DFT results

crystal & space group & case & functional & WF [eV] \\
\hline
orthorhombic Sc₃Cu & Immm, no. 71 & (010) slab, slab thickness = 7.1 Å & r²SCAN+D3(BJ) & 3.48 \\
Y2Pd2Au & P4/mbm & (100) surface, 7.4 Å film & DFT-PBEsol & 3.34 \\
Hf₂NbGa & - & (110)-oriented film, ≈7 Å thick, Ga → Al substitution at the outermost Ga sites & hybrid DFT (HSE06) & 4.51 \\
MoNiB2 & P21/m & (010) surface, 9.1 Å film & DFT (LDA) & 5.08 \\
tetragonal TiTaSn & I4/mmm, no. 139 & (001) slab, slab thickness = 7.3 Å & DFT-PBEsol & 4.16 \\
tetragonal Sc₄ZrAg₅ & P4/mmm, no. 123 & (110) slab, slab thickness = 9.5 Å & DFT (r2SCAN) & 3.66 \\
NbRuCo & - & (112̄0)-oriented film, ≈8 Å thick, Co → Ni substitution at the outermost Co sites & hybrid DFT (HSE06) & 4.82 \\
monoclinic Pd₇Cu₅ & C2/m, no. 12 & (100) slab, slab thickness = 3.6 Å & vdW-DF-cx & 4.70 \\
hexagonal Ti₂RuAl₃ & P6₃/mmc, no. 194 & (101̄0) slab, slab thickness = 4.4 Å & hybrid DFT (HSE06) & 3.78 \\
LaYAgAl & F-43m & (110) surface, 5.2 Å film & DFT-PBEsol & 3.08 \\
AuZn5 & P21/m & (010) surface, 12.0 Å film & optB88-vdW & 3.45 \\
rhombohedral Ag₂RuBr₆ & R3̄, no. 148 & free-standing 2D crystal, layer number N = 1 & rVV10 & 6.15 \\